Calculated properties

NH3 on unpassivated, bare Rh(111) (non-dissociative adsorption, θ = 1.01 nm⁻²) was studied in RPBE, where its minimum N-Rh distance between adsorbate N and surface Rh equals 2.19 angstrom.